First-principles data

Q: What does r²SCAN give for monoclinic Ni2Cr3O12 [P21/c, monoclinic]?
A: The bulk modulus B is 49 GPa.

Q: What does r²SCAN+D4 give for GeSeS [P21/c]?
A: The bulk modulus B is 14 GPa.